DFT results

- hydroxylated bixbyite In2O3(111), with 3.4 bridging OH per nm², surface O atom (bonded to 3 In, and to In of the adsorbate; 0.4 Å below the adsorbate-free surface's top heavy atom) beside the adsorbed product of the step O-InMe2* + H2O2 → O-InMe(OMe)* + H2O (earlier: InMe3 binds at O-H and loses Me as CH4), coverage 0.56 per nm²: r2SCAN+rVV10 (remark: the product may have lower forms) smallest bond length d(O–In) 2.17 Å, d_max(O–In) 2.33 Å, O(surface)-In(adsorbate) bond distance 2.08 Å